- MoZrTi₂O₈ (P422, no. 89), at 4.5 gigapascals: SCAN largest atomic spin magnetic moment 1.669 μB
- Cu₃Ni₂ (P3̄m1, no. 164): HSE06 hybrid DFT electronic DOS in a window of about ±0.2 eV centered on the Fermi energy 0.309 states/eV per atom
- Mg2Cu4SiGeS6Se2 (Cm), at 15 GPa: r2SCAN meta-GGA length of lattice vector a 9.339 angstrom, unit-cell parameter b 7.703 angstrom, lattice parameter c 7.440 angstrom, ρ_calc 4.678 g/cm³, average nearest-neighbor distance 2.171 angstrom, shortest center-to-vertex distance in the Mg coordination polyhedron 2.313 angstrom
- IrPt₂Ge₄ (C2/m, no. 12): GGA-PBEsol average volume per atom 16.7 Å³ per atom
- NbVO₅ (P4/nmm, no. 129): HSE06 hybrid DFT calculated electronic band gap 3.05 eV
- W2Fe6SiGe3 (I4mm): r2SCAN meta-GGA (remark: doubtful: a missing or small moment may come from starting with too little spin, or none) ΔH_f 0.22 eV per atom
- InAlCl6 (C2): HSE06+BSE lowest direct exciton binding energy 1.296 eV, lowest bright exciton energy 4.292 eV, strong optical absorption onset E_onset at 10 μm⁻¹ 4.244 eV, R(589 nm) 10.08 %, index of refraction at 589 nm 1.930
- Ti₂RuNi₂Pt₅ (P4/mmm, no. 123): PET-OMat-S (machine-learned potential) elastic modulus C44 108.7 GPa, polycrystalline Poisson's ratio ν (Hill average) 0.315, isotropic aggregate V_P 4.686 km s⁻¹, polycrystalline transverse sound velocity 2.437 km s⁻¹, Debye temperature derived from elastic moduli 333.6 K
- Cs2NaSbO4 (I-4), at 1 GPa: PET-OMat-S (machine-learned potential) average volume per atom 22.0 Å³ per atom
- In₂GaAs₃ (C2/m, no. 12), at 2 gigapascals: GGA-PBEsol average volume per atom 21.1 Å³ per atom
- AlB₅N₆ (P3m1, no. 156): PET-MAD-S 1.6 (machine-learned potential) average volume per atom 6.6 Å³ per atom
- Nb₃Co₃Al₂ (R32, no. 155): r2SCAN meta-GGA calculated electronic band gap 0.00 eV
- BaAu2HfSe4 (I222): r2SCAN meta-GGA average volume per atom 29.2 Å³ per atom
- As₂O₂Se (I4/mmm, no. 139): MACE-MPA-0 (machine-learned potential) (remark: without LO-TO splitting) highest phonon wavenumber at q = 0 (without LO–TO splitting) 472 1/cm
- Y2Zn2Pb (P4/mbm): GGA-PBEsol calculated electronic band gap 0.00 eV
- Y₄CNS₂ (P2/m, no. 10), +1.6% (001) biaxial strain, out-of-plane dimension fixed: GGA-PBEsol electronic DOS in a window of about ±0.2 eV centered on the Fermi energy 0.216 states/eV per atom, E_strained − E_unstrained 8.066 meV/atom, mean in-plane stress σ_∥ (positive = tensile) 4.404 GPa